First-principles data

Q: What does PBE+D3 give for a neutral Zn vacancy (site 2 of 4) in MgCdZn4O6 [P3m1] (36-atom cell, from the pure elements) (remark: doubtful: it includes the strain energy of another functional's geometry)?
A: The energy of formation is 5.9 eV.